First-principles data

Bi2ZnNa4 in R-3m, rhombohedral by SOGGA -> energy of formation -0.18 eV per atom
ZrPbAl2O6 in R3, rhombohedral by r2SCAN -> energy of formation -2.91 eV per atom
Bi2CdGa in Fm-3m, cubic by LAK -> energy of formation 0.28 eV per atom
Ga3HgIr4 in P4/mmm, tetragonal by LDA (remark: doubtful: it includes the strain energy of another functional's geometry) -> energy of formation -0.13 eV per atom
PuSi in Pnma by r2SCAN -> energy of formation -0.75 eV per atom
InCoY in C2/m, monoclinic by vdW-DF-cx (remark: doubtful: it includes the strain energy of another functional's geometry) -> energy of formation -0.32 eV per atom
Ag2MgSiS2TeSe in Cc, monoclinic by r2SCAN -> energy of formation -0.44 eV per atom
PbCd6Te7 in R3m by PBEsol -> energy of formation -0.32 eV per atom
Cs3KO8 in C2 by HSE06 (remark: doubtful: it includes the strain energy of another functional's geometry) -> energy of formation -0.52 eV per atom
BaHfSe3 in P63/mmc by r2SCAN -> energy of formation -1.88 eV per atom
Li3NbO4 in I-42m by r2SCAN -> energy of formation -2.65 eV per atom
trirutile-type Bi2MgO6 by PBEsol+D3(BJ) (remark: doubtful: it includes the strain energy of another functional's geometry) -> energy of formation -1.25 eV per atom
GaPdZr in P63/mmc, hexagonal by HSE06 -> energy of formation -0.85 eV per atom
Al4Cu4Se7S in Imm2, orthorhombic by PET-MAD-S 1.6 (machine-learned potential) -> energy of formation -0.77 eV per atom
Bi3Mg4K in R-3m, rhombohedral by r2SCAN -> energy of formation -0.45 eV per atom
Pt6Cu3AlIn2 in C2/m by PBEsol -> energy of formation -0.47 eV per atom
In5N2Sb3 in Imm2, orthorhombic by vdW-DF-cx (remark: doubtful: it includes the strain energy of another functional's geometry) -> energy of formation 0.04 eV per atom
Ag3PSe4 in P-43m, cubic by PET-MAD-S 1.6 (machine-learned potential) -> energy of formation -0.11 eV per atom
Hf7Ca2O16 in R-3, rhombohedral by SOGGA (remark: doubtful: it includes the strain energy of another functional's geometry) -> energy of formation -3.54 eV per atom
NiAsO2 in P1, triclinic, FM ordering by r2SCAN -> energy of formation -0.94 eV per atom
K2CdSn in Cmcm by WC (remark: doubtful: it includes the strain energy of another functional's geometry) -> energy of formation -0.21 eV per atom
CaCdMn8As4 in P2/m by HSE06 (remark: doubtful: it includes the strain energy of another functional's geometry) -> energy of formation -0.19 eV per atom
IrRuLaAsP in C222, orthorhombic by MS0 (remark: doubtful: it includes the strain energy of another functional's geometry) -> energy of formation -0.88 eV per atom
HgSnPbSe3 in Imm2, orthorhombic by LDA (remark: doubtful: it includes the strain energy of another functional's geometry) -> energy of formation -0.33 eV per atom
NaZr2Cl6 in P-31m by r2SCAN -> energy of formation -1.89 eV per atom
Sr4GeTeSe4 in I4/m by PBEsol -> energy of formation -1.59 eV per atom
AlCu9NiCo in P3m1, trigonal by PBEsol -> energy of formation 0.03 eV per atom
ZrPt3TeSe7 in P3m1, trigonal by HSE06+D3(BJ) (remark: doubtful: it includes the strain energy of another functional's geometry) -> energy of formation -0.71 eV per atom
CrVB2 in P-1, triclinic by SevenNet-0 (machine-learned potential) -> energy of formation -0.75 eV per atom
C4H6N4O3Te2 in P-1, triclinic by rVV10 -> energy of formation -0.11 eV per atom
In3CdZn2Sr3Ba3 in Imm2, orthorhombic by PBEsol -> energy of formation -0.32 eV per atom
CrAs2Se6 in R3 by rev-vdW-DF2 -> energy of formation -0.04 eV per atom